Calculated properties

1. Y<sub>2</sub>Fe<sub>2</sub>Ga [Immm]: DFT-HSE06 (remark: doubtful) volume 21.2 Å³ per atom